First-principles data

Y4PO4I [C2/m] was studied in r²SCAN, where its average first-shell bond length around the Y site equals 2.218 Å.
Within GGA-PBEsol, YGaAl2O6 [Pm, no. 6] is found to have an average first-shell bond length around the Y site of 2.209 Å.